First-principles data

With r2SCAN, we obtain for CeHf3O8 (P1) (remark: signs depend on the cell's orientation) an e21 component of the piezoelectric stress tensor of -1.39 C/m2, an e22 component of the piezoelectric stress tensor of -1.45 C/m2, an e23 component of the piezoelectric stress tensor of -1.41 C/m2, an e24 component of the piezoelectric stress tensor of 0.63 C/m2, an e25 component of the piezoelectric stress tensor of 0.54 C/m2 and an e26 component of the piezoelectric stress tensor of 0.58 C/m2.

With r2SCAN, we obtain for La4Zr3O12 (P1) (remark: signs depend on the cell's orientation) an e21 component of the piezoelectric stress tensor of -0.08 C/m2, an e22 component of the piezoelectric stress tensor of 1.75 C/m2, an e23 component of the piezoelectric stress tensor of 1.16 C/m2, an e24 component of the piezoelectric stress tensor of -0.74 C/m2, an e25 component of the piezoelectric stress tensor of -0.22 C/m2 and an e26 component of the piezoelectric stress tensor of -0.17 C/m2.

Calculations on GaAl4P5 (Imm2) with r2SCAN (remark: signs depend on the cell's orientation) yield an e15 component of the piezoelectric stress tensor of -0.02 C/m2, an e24 component of the piezoelectric stress tensor of 0.02 C/m2, an e31 component of the piezoelectric stress tensor of -0.02 C/m2, an e32 component of the piezoelectric stress tensor of 0.02 C/m2 and an e33 component of the piezoelectric stress tensor of 0.00 C/m2.

With r2SCAN+U and HSE06, we obtain for VSc2ZnO6 (P1) (remark: signs depend on the cell's orientation) an e31 component of the piezoelectric stress tensor of -1.75 C/m2, an e32 component of the piezoelectric stress tensor of -1.92 C/m2, an e33 component of the piezoelectric stress tensor of -2.61 C/m2, an e34 component of the piezoelectric stress tensor of 0.36 C/m2, an e35 component of the piezoelectric stress tensor of -0.25 C/m2 and an e36 component of the piezoelectric stress tensor of -0.05 C/m2.

Calculations on RhCoBaO6 (P1) with r2SCAN+U and HSE06 (remark: signs depend on the cell's orientation) yield an e21 component of the piezoelectric stress tensor of 0.10 C/m2, an e22 component of the piezoelectric stress tensor of -0.19 C/m2, an e23 component of the piezoelectric stress tensor of -0.02 C/m2, an e24 component of the piezoelectric stress tensor of -0.01 C/m2, an e25 component of the piezoelectric stress tensor of 0.20 C/m2 and an e26 component of the piezoelectric stress tensor of 0.03 C/m2.

With r2SCAN+rVV10 and r2SCAN, we obtain for SnZnMgSe4 (I-4) (remark: signs depend on the cell's orientation) an e14 component of the piezoelectric stress tensor of 0.19 C/m2, an e15 component of the piezoelectric stress tensor of 0.06 C/m2, an e31 component of the piezoelectric stress tensor of 0.03 C/m2 and an e36 component of the piezoelectric stress tensor of 0.18 C/m2.

With r2SCAN, we obtain for Ba3B6O11(OH)2 (Pc) (remark: signs depend on the cell's orientation) an e31 component of the piezoelectric stress tensor of 0.14 C/m2, an e32 component of the piezoelectric stress tensor of 0.16 C/m2, an e33 component of the piezoelectric stress tensor of 0.07 C/m2 and an e35 component of the piezoelectric stress tensor of -0.01 C/m2.

With r2SCAN, we obtain for AlSrSi5O2N7 (P1) (remark: signs depend on the cell's orientation) an e21 component of the piezoelectric stress tensor of -1.05 C/m2, an e22 component of the piezoelectric stress tensor of 1.05 C/m2, an e23 component of the piezoelectric stress tensor of -0.24 C/m2, an e24 component of the piezoelectric stress tensor of 1.53 C/m2, an e25 component of the piezoelectric stress tensor of -0.12 C/m2 and an e26 component of the piezoelectric stress tensor of 0.47 C/m2.

Calculations on SD-Li2PO2N with r2SCAN (remark: signs depend on the cell's orientation) yield an e15 component of the piezoelectric stress tensor of -0.19 C/m2, an e24 component of the piezoelectric stress tensor of -0.13 C/m2, an e31 component of the piezoelectric stress tensor of -0.33 C/m2, an e32 component of the piezoelectric stress tensor of -0.41 C/m2 and an e33 component of the piezoelectric stress tensor of 0.90 C/m2.

With r2SCAN, we obtain for Cd2MgS3 (Cmc21) (remark: signs depend on the cell's orientation) an e15 component of the piezoelectric stress tensor of -0.20 C/m2, an e24 component of the piezoelectric stress tensor of -0.20 C/m2, an e31 component of the piezoelectric stress tensor of -0.24 C/m2, an e32 component of the piezoelectric stress tensor of -0.24 C/m2 and an e33 component of the piezoelectric stress tensor of 0.48 C/m2.

Calculations on CaFe2O7B2 (R32) with r2SCAN+U and HSE06 (remark: signs depend on the cell's orientation) yield an e11 component of the piezoelectric stress tensor of -0.31 C/m2 and an e14 component of the piezoelectric stress tensor of 0.07 C/m2.

With r2SCAN+rVV10 and r2SCAN, we obtain for AlY3Se6 (Cmc21) (remark: signs depend on the cell's orientation) an e15 component of the piezoelectric stress tensor of 0.05 C/m2, an e24 component of the piezoelectric stress tensor of 0.00 C/m2, an e31 component of the piezoelectric stress tensor of -0.07 C/m2, an e32 component of the piezoelectric stress tensor of -0.14 C/m2 and an e33 component of the piezoelectric stress tensor of 0.06 C/m2.

Calculations on LiK3P2O7 (C2221) with r2SCAN (remark: signs depend on the cell's orientation) yield an e14 component of the piezoelectric stress tensor of 0.03 C/m2, an e25 component of the piezoelectric stress tensor of 0.04 C/m2 and an e36 component of the piezoelectric stress tensor of 0.15 C/m2.

With r2SCAN, we obtain for TiBiSbO6 (P312) (remark: signs depend on the cell's orientation) an e14 component of the piezoelectric stress tensor of -0.64 C/m2 and an e22 component of the piezoelectric stress tensor of 0.37 C/m2.

With r2SCAN+rVV10 and r2SCAN, we obtain for Ag2BaSiSe2S2 (C2) (remark: signs depend on the cell's orientation) an e34 component of the piezoelectric stress tensor of -0.01 C/m2 and an e36 component of the piezoelectric stress tensor of -0.15 C/m2.

Calculations on gallium(III) telluride (Ga2Te3) (I41md) with r2SCAN+rVV10 and r2SCAN (remark: signs depend on the cell's orientation) yield an e15 component of the piezoelectric stress tensor of -0.08 C/m2, an e31 component of the piezoelectric stress tensor of -0.09 C/m2 and an e33 component of the piezoelectric stress tensor of 0.01 C/m2.

With r2SCAN+rVV10 and r2SCAN, we obtain for Ga2TeSeS (Cc) (remark: signs depend on the cell's orientation) an e31 component of the piezoelectric stress tensor of 0.01 C/m2, an e32 component of the piezoelectric stress tensor of -0.16 C/m2, an e33 component of the piezoelectric stress tensor of 0.27 C/m2 and an e35 component of the piezoelectric stress tensor of 0.00 C/m2.

Calculations on BeCd3S4 (P-43m) with r2SCAN (remark: signs depend on the cell's orientation) yield an e14 component of the piezoelectric stress tensor of 0.22 C/m2.

Calculations on half-Heusler TiPtSn (F-43m) with r2SCAN (remark: signs depend on the cell's orientation) yield an e14 component of the piezoelectric stress tensor of -0.52 C/m2.

With r2SCAN+U and HSE06, we obtain for BaFe2(PO4)2 (P1) (remark: signs depend on the cell's orientation) an e21 component of the piezoelectric stress tensor of -0.04 C/m2, an e22 component of the piezoelectric stress tensor of -0.03 C/m2, an e23 component of the piezoelectric stress tensor of -0.05 C/m2, an e24 component of the piezoelectric stress tensor of -0.22 C/m2, an e25 component of the piezoelectric stress tensor of -0.03 C/m2 and an e26 component of the piezoelectric stress tensor of 0.21 C/m2.

Calculations on Sr2Al2O5 (Ima2) with r2SCAN (remark: signs depend on the cell's orientation) yield an e15 component of the piezoelectric stress tensor of -1.10 C/m2, an e24 component of the piezoelectric stress tensor of -0.08 C/m2, an e31 component of the piezoelectric stress tensor of -0.50 C/m2, an e32 component of the piezoelectric stress tensor of -0.18 C/m2 and an e33 component of the piezoelectric stress tensor of 0.25 C/m2.

With r2SCAN and PBEsol+U, we obtain for CrBeEr3S7 (P63) (remark: signs depend on the cell's orientation) an e14 component of the piezoelectric stress tensor of 0.00 C/m2, an e15 component of the piezoelectric stress tensor of 0.27 C/m2, an e31 component of the piezoelectric stress tensor of -0.16 C/m2 and an e33 component of the piezoelectric stress tensor of -0.71 C/m2.

With r2SCAN+U and HSE06, we obtain for GaMnCaSrO5 (C2) (remark: signs depend on the cell's orientation) an e34 component of the piezoelectric stress tensor of -0.04 C/m2 and an e36 component of the piezoelectric stress tensor of -0.09 C/m2.

Calculations on Sn3PS4F3 (R3) with r2SCAN (remark: signs depend on the cell's orientation) yield an e11 component of the piezoelectric stress tensor of 0.02 C/m2, an e14 component of the piezoelectric stress tensor of -0.09 C/m2, an e15 component of the piezoelectric stress tensor of -0.46 C/m2, an e22 component of the piezoelectric stress tensor of -0.31 C/m2, an e31 component of the piezoelectric stress tensor of -0.09 C/m2 and an e33 component of the piezoelectric stress tensor of -0.54 C/m2.